Calculated properties

| Formula | Symmetry | Functional | Formation energy [eV atom⁻¹] |
|---|---|---|---|
| MnN | #123 | r²SCAN | -0.6 |
| Sn4Cu4Ti3 | #111 | r²SCAN | -0.2 |